Calculated properties

formula, space group, case, theory, theoretical band gap [eV]
tetragonal NaLiCdTiO4, #82, "biaxial ε∥ = -3%, (001) plane", hybrid DFT (HSE06), 4.51